B3LYP-D4/C-PCM with no outer waters run on aqueous species WO3F(OH)²⁻, distorted trigonal bipyramidal, singlet finished: bond length from W to F = 2.105 Å, bond length from W to oxo = 1.780 Å, bond length from W to hydroxide = 2.006 Å
B3LYP-D4/C-PCM with no outer waters run on [WOF4(H2O)] in aqueous solution, distorted coordination octahedron, total spin 0 finished: bond length from W to F = 1.884 Å, bond length from W to oxo = 1.693 Å, bond length from W to water = 2.295 Å